Computed values

* Ag2InAlTe4 (I-4): the study of doping limits (r2SCAN, against HSE06's band edges) n-type Fermi-level limit below EC 0.39 eV, E_pin(p-type) − E_VBM -0.09 eV, lower of the two doping limits, each measured into the gap from its band edge -0.09 eV